{"formula": "LiLuGe", "sg": "No. 189", "xc": "r2SCAN", "magnetic moment per atom [μB per atom]": 0.00}
{"formula": "HfTaSe", "sg": "No. 129", "xc": "r2SCAN", "magnetic moment per atom [μB per atom]": 0.00}
{"formula": "RbAu3Tl5", "sg": "No. 191", "xc": "r2SCAN", "magnetic moment per atom [μB per atom]": 0.00}
{"formula": "ScAl3C2O2", "sg": "No. 156", "xc": "r2SCAN+rVV10", "magnetic moment per atom [μB per atom]": 0.00}
{"formula": "Cu2SnBr6", "sg": "No. 8", "xc": "r2SCAN+rVV10", "magnetic moment per atom [μB per atom]": 0.00}
{"formula": "Pd4HgZn2Sn", "sg": "No. 123", "xc": "r2SCAN", "magnetic moment per atom [μB per atom]": 0.00}
{"formula": "Sr4Fe4O11", "sg": "Pmm2", "xc": "r2SCAN", "magnetic moment per atom [μB per atom]": 0.00}
{"formula": "(C2H6SBr)2(TeBr6)", "sg": "No. 2", "xc": "rev-vdW-DF2", "magnetic moment per atom [μB per atom]": 0.00}
{"formula": "Sr2Ge5S12", "sg": "P1", "xc": "r2SCAN", "magnetic moment per atom [μB per atom]": 0.00}
{"formula": "VMnNi2Sb2", "sg": "No. 122", "xc": "r2SCAN", "magnetic moment per atom [μB per atom]": 1.00}
{"formula": "ZrMnGe", "sg": "P-62m", "xc": "PBE", "magnetic moment per atom [μB per atom]": 0.84}
{"formula": "Mn6PtGa", "sg": "P4/mmm", "xc": "r2SCAN", "magnetic moment per atom [μB per atom]": 0.08}
{"formula": "EuAu2Al2", "sg": "I4/mmm", "xc": "PBE", "magnetic moment per atom [μB per atom]": 0.00}
{"formula": "CaFe2Ge2", "sg": "No. 139", "xc": "r2SCAN", "magnetic moment per atom [μB per atom]": 0.00}
{"formula": "Nb12Re5S2", "sg": "No. 139", "xc": "r2SCAN+rVV10", "magnetic moment per atom [μB per atom]": 0.00}
{"formula": "LiDyO2", "sg": "No. 62", "xc": "HSE06", "remark": "4f moments left out", "magnetic moment per atom [μB per atom]": 0.00}
{"formula": "LiGaSiS4", "sg": "No. 82", "xc": "r2SCAN", "magnetic moment per atom [μB per atom]": 0.00}
{"formula": "Gd3GaBr3", "sg": "Pm-3m", "xc": "r2SCAN", "magnetic moment per atom [μB per atom]": 0.00}
{"formula": "Co3OCl4", "sg": "No. 24", "xc": "r2SCAN+U", "magnetic moment per atom [μB per atom]": 0.00}
{"formula": "Hg7Al2Cl8", "sg": "No. 2", "xc": "r2SCAN+D4", "magnetic moment per atom [μB per atom]": 0.00}
{"formula": "bismuth germanate", "sg": "No. 220", "xc": "HSE06", "magnetic moment per atom [μB per atom]": 0.00}
{"formula": "lanthanum metaborate", "sg": "No. 1", "xc": "r2SCAN", "magnetic moment per atom [μB per atom]": 0.00}
{"formula": "Li3CoO2(O2)2", "sg": "No. 166", "xc": "r2SCAN+U", "remark": "the magnetic order is undecided", "magnetic moment per atom [μB per atom]": 0.00}
{"formula": "Gd2MgHg", "sg": "Fm-3m", "xc": "r2SCAN", "magnetic moment per atom [μB per atom]": 3.93}